formula  symmetry  theory  reflectance at 450 nm [%]  reflectance at 550 nm [%]  reflectance at 633 nm [%]  reflectance at 650 nm [%]
AgAu₆Zn₂  P6̄2m, no. 189  r2SCAN  57  71  75  77
SrIr₂In₅  Immm, no. 71  r2SCAN  45  59  57  57
Mn₃FeCo₄  P4/mmm, no. 123  r2SCAN  53  50  52  51
SrMg  Pm3̄m, no. 221  r2SCAN  58  62  53  53
Ba₂HgBi₂  Cmc2₁, no. 36  r2SCAN+rVV10  45  47  46  45
low-temperature phase MnBi  P63/mmc  r2SCAN  53  52  48  49
NbAs  I4₁md, no. 109  r2SCAN  46  47  51  51
LaOs₄Sb₁₂  Im3̄, no. 204  r2SCAN  52  49  48  48
La₂RuPdC  P4/mmm, no. 123  r2SCAN  44  51  54  55
Ir2CrGe  I4/mmm  r2SCAN  61  57  58  57
Pd₃CuAu₂  Cmmm, no. 65  r2SCAN  51  59  64  64
Mg₂ZnSn  P4/mmm, no. 123  r2SCAN  80  78  68  67
ScAg2Ga  F-43m  r2SCAN  37  48  50  52
Au₄Ga₂Sn₅  C2/m, no. 12  r2SCAN  78  80  81  82
MgGa₄  Imma, no. 74  r2SCAN  88  87  86  87
La₂RhN₃  Immm, no. 71  r2SCAN  37  33  30  30
La₂SiTe  R3̄m, no. 166  r2SCAN+rVV10  36  33  29  30
CaGa₂Ge  Pnma, no. 62  r2SCAN  57  62  62  62
Ca₂Mg₃Ag₄  Cmce, no. 64  r2SCAN  78  82  84  84
Au3GaSn  P21/m  r2SCAN  65  69  72  73
Zr₃TiC₂Se₂  P3m1, no. 156  r2SCAN  33  39  48  49
La2IrGa2  C2/m  r2SCAN  52  51  51  51
Ca₂Pd₆BAs  Pmmn, no. 59  r2SCAN  45  46  51  52
AcAu3Si  I4mm  r2SCAN  56  65  76  77
Ti₂Co₂Pt₂ZnAl  P4̄m2, no. 115  r2SCAN  53  52  51  50
CaPtGa₃  I4mm, no. 107  r2SCAN  53  71  71  71
Zr5Bi2  C2/c  r2SCAN  51  51  53  53
Nb₃Rh₂Pt₃  Pmmm, no. 47  r2SCAN  61  63  65  65
Sr3Ag2Bi4  C2/m  r2SCAN+rVV10  47  43  40  40
Fe₃Al  I4/mmm, no. 139  r2SCAN  51  55  55  54
HfZr₂Co₂  P4/mbm, no. 127  r2SCAN  57  58  58  59
CrNiRuGa  F4̄3m, no. 216  r2SCAN  52  58  53  53